DFT results

According to HISS, LaSeO3Cl (P21/m) has a computed direct gap Eg,dir of 7.185 eV, a Voigt–Reuss–Hill shear modulus of 13.97 GPa, a Young's modulus E in the Hill approximation of 37.80 GPa, a Poisson's ratio (Voigt–Reuss–Hill average) of 0.352, a longitudinal wave speed cL in a polycrystal of 4.145 km/s and an isotropic aggregate VS of 1.978 km/s.